Computed values

trigonal PdSeS [P3m1, No. 156], substitutional P impurity at the S site (P(S)), 1 in 9 | rev-vdW-DF2 | substitution energy 0.3 eV
hexagonal Zr-Au-Cu compound ZrAuCu [P6̄m2, No. 187] | SOGGA11 | density of states N(E) averaged over approximately EF ± 0.4 eV 0.627 states/eV per atom
rhombohedral Ca-Au-Al compound CaAu₂Al(112̄0) surface [R3̄m, No. 166], 4.5 Å film | SG4 | work function Φ 3.0 eV
A15 V3Ge [Pm-3n], Ca substituting for V, 1 in 24 | PBEsol | density of states N(E) averaged over approximately EF ± 0.4 eV 1.158 states/eV per atom